Computed values

crystal & symmetry & theory & result \\
\hline
NaSnN & P63mc & r²SCAN+rVV10 & total (electronic + ionic) dielectric constant 12.2 \\
Dy$_2$ScAlO$_6$ & P2$_1$/c & r²SCAN+rVV10 & modulus of elasticity in shear 108 GPa; elastic modulus 275 GPa \\